First-principles data

With PBEsol, we obtain for LaCuIn (P-62m) a bulk modulus of 69 GPa.
Calculations on CaP4 (P21/c, no. 14) with PET-OMAD-S+D3(BJ) (machine-learned potential) yield a bulk modulus of 53 GPa.
Calculations on Ba2Sr4Bi3O2 (I4/mmm) with MACE-MPA-0 (machine-learned potential) yield a bulk modulus of 29 GPa.
Calculations on Ti2Ta2AlC3 (P3m1, no. 156) with HSE06 yield a bulk modulus of 222 GPa.
Calculations on Ti2Co3Ir3 (R-3m, no. 166) with MACE-MPA-0 (machine-learned potential) yield a bulk modulus of 234 GPa.
With PET-MAD-S 1.6 (machine-learned potential), we obtain for Si3CN4 (Pm) a bulk modulus of 140 GPa.
Calculations on MgCdHgS3 (Imm2, no. 44) with PET-OMat-S (machine-learned potential) yield a bulk modulus of 53 GPa.
With PBEsol, we obtain for FePt4Ni4 (I4/mmm, no. 139) a bulk modulus of 248 GPa.